Calculated properties

| crystal | space group | system | theory | remark | result |
|---|---|---|---|---|---|
| TiF | R-3m | sheet, 4 layers | HSE06+D3(BJ) | - | work function 3.8 eV |
| MgZn2-type BaMg2 | - | - | LDA | - | density of states within about 0.4 eV of the Fermi level 0.863 states/eV per atom |
| copper iron tin sulfide | No. 121 | (100) slab, 8.1 Å thin film | LDA | not the ground state | net moment 0.4 μB/atom |
| Pt-Ni compound PtNi4 | No. 87 | - | r²SCAN | - | volume 12 Å³/atom |
| VRh3 | Pm-3m | (111) surface, 4.3 Å film | LDA | doubtful: it includes the strain energy of another functional's geometry | surface energy 2.7 J/m2 |
| La-Y-Ga compound La4YGa5 | No. 123 | (101) slab, 3.6 Å thin film | LDA | doubtful: it includes the strain energy of another functional's geometry | surface energy 1.2 J/m2 |
| titanium niobium germanide (Ti2NbGe2) | No. 127 | (100) slab, 13.6 Å thin film | r²SCAN | - | mean distance to the nearest neighbour 2.587 Å; distance between the film's outermost nuclei 12.30 Å; shortest distance between two atoms 2.532 Å |
| Ag2CdGeTe4 | No. 42 | - | GGA-PBEsol | - | lattice constant a 8.928 Å; lattice constant b 8.954 Å; lattice constant c 12.52 Å; density 6.049 g/cm³; mean distance to the nearest neighbour 2.682 Å; mean distance from Ag to its 4 nearest neighbours 2.720 Å |
| strontium platinum palladium phosphide (Sr2Pt2Pd2P3) | No. 119 | (100) slab, 8.3 Å thin film | HSE | - | work function 3.8 eV |
| Ni5SbGe2S8 | No. 119 | distant dopant pair | GGA-PBEsol | - | density of states within about 0.4 eV of the Fermi level 0.652 states/eV per atom |
| NdRh2B2C | No. 139 | (100) slab, 3.8 Å thin film | GGA-PBEsol | - | work function 4.0 eV |
| Hf-Ti-Pt compound HfTiPt3 | No. 63 | - | PBEsol+DMFT | - | largest lasting moment of a d shell in the paramagnet 0.110 μB; largest instantaneous moment of a d shell 1.553 μB; mass enhancement of the quasiparticles 1.069 |
| NaLiSeO4 | I-4 | N substituting for O, 6.25% N | r²SCAN | - | net spin moment of the cell 1 μB; largest spin moment on one atom 0.586 μB |
| hafnium zirconium niobium nitride (Hf2ZrNbN4) | No. 187 | - | HISS | - | theoretical band gap 0.0 eV |
| barium indium gallium oxide (Ba2InGaO5) | No. 8 | - | WC | - | mean electron mass 0.31 m_e |
| Sr-Au-Ag compound SrAuAg2 | No. 160 | - | HSE | - | density of states within about 0.2 eV of the Fermi level 0.276 states/eV per atom; mean Fermi velocity 9.358 10⁵ m/s |